Simulation summary

1. ClCs4F3 in Pm-3m: PBEsol mean clamped-ion dielectric constant 2.394, mean long-wavelength refractive index 1.547, birefringence (ne − no) 0.000
2. Ca4OS3 in Pm-3m: PBE mean clamped-ion dielectric constant 4.872, mean long-wavelength refractive index 2.207, birefringence (ne − no) 0.000